DFT results

According to phonons at Γ and the response to a field (r²SCAN), LiGaTeS (space group Pna21) (temperature: 600, bands: hse06, carriers: electrons, doping: 19) has an εs (AMSET input) of 8.6 and an effective energy of the polar optical phonons of 38 meV.

At the HSE level, CaAl2O4 (monocalcium aluminate) (space group Fd-3m, no. 227) shows a calculated Eg of 5.97 eV.